First-principles data

r²SCAN run on a-In–Ga–Zn–O with cation ratio In:Ga:Zn = 5:1:6, In atom (with a share of the trapped electrons; neighbours O at 2.09, 2.25 and 2.32 Å; H at 2.21 Å; nearest metal In at 2.88 Å; 1.92 Å from the defect) at an O vacancy with one H 2.5 Å away (charge -1; as H on metal; the missing O was bonded to 3 In; the metals nearest to the vacant site are In at 1.9 Å, In at 2.2 Å, In at 2.4 Å, In at 2.5 Å and Ga at 3.6 Å) (remark: a learned potential made the glass; it may ionize in a larger cell; metals trap two of the electrons, and in HSE06 such forms are almost never as stable as charge +1; includes a lasting rearrangement of the glass) finished: change in s-orbital occupation in the atomic sphere relative to the same atom in the defect-free structure = 0.16
r²SCAN run on a-InGaZnO4 model prepared by cooling at 270 K/ps, In atom (with a share of the trapped electrons; neighbours O at 2.10, 2.13, 2.26 and 2.47 Å; nearest metal In at 2.75 Å; 2.95 Å from the defect) at interstitial H (charge -1; as a hydroxyl; nearest metals Zn at 2.3 Å, Zn at 2.4 Å, In at 3.0 Å, Ga at 3.0 Å and In at 3.0 Å) (remark: a learned potential made the glass; metals trap two of the electrons, and in HSE06 such forms are almost never as stable as charge +1) finished: change in s-orbital occupation in the atomic sphere relative to the same atom in the defect-free structure = 0.16
r²SCAN run on amorphous Ga-Zn oxide (Ga:Zn = 1:1), Zn atom (with a share of the trapped electrons; neighbours O at 1.95, 1.96 and 2.50 Å; nearest metal Ga at 2.34 Å; 2.27 Å from the defect) at interstitial H (charge -1; as a hydroxyl; nearest metals Zn at 2.2 Å, Zn at 2.3 Å, Zn at 2.4 Å, Zn at 2.5 Å and Zn at 2.8 Å) (remark: a learned potential made the glass; metals trap two of the electrons; includes a lasting rearrangement of the glass) finished: change in s-orbital occupation in the atomic sphere relative to the same atom in the defect-free structure = 0.12